First-principles data

| Compound | Space group | Method | Crystallographic density Dx [g/cc] | Decomposition energy (negative if stable) [meV atom⁻¹] | Cohesion energy [eV/atom] |
|---|---|---|---|---|---|
| monoclinic KAs₃O₅ | C2/m | r2SCAN | 3.15 | 44 | 4.03 |